First-principles data

With GFN1-xTB (tight binding), we obtain for trigonal ordered Ga0.5Al0.5As [No. 164] (remark: doubtful: it relaxed to a cell whose proportions differ from the given one's by over 8%) a lowest ω_opt(Γ) (< 0 if imaginary) of 96.02 1/cm.